GGA-PBE run on NiO [P4_2/mmc], -2% uniaxial strain along [100] finished: lowest zone-center optical phonon frequency (negative if imaginary) = 208.6 cm^-1
GGA-PBEsol run on NaBiS2 [R-3m] finished: lowest zone-center optical phonon frequency (negative if imaginary) = 92.12 cm^-1, average ε_∞ = 8.628